Computed values

At the r2SCAN level, Pd_Ir in Y4IrIn [F-43m] (1 out of 4) shows a substitutional energy of 0.34 eV.

At the HSE06 level, O_S in stannite CZTS (1 out of 16) (remark: doubtful: it includes the strain energy of another functional's geometry) shows a substitutional energy of -0.40 eV.